When InHg₂AgSe₂S₂ (#42) is calculated with r²SCAN, the atomic volume is 27.0 Å3/atom.
When CdHgMg₂Se₄ (#156) is calculated with PBEsol, the atomic volume is 27.4 Å3/atom.
When GeSi₅ (#42) is calculated with r²SCAN, the atomic volume is 21.6 Å3/atom.
When Pd₆Se (#166) (-2% [1-100] uniaxial strain) is calculated with r²SCAN, the atomic volume is 15.4 Å3/atom.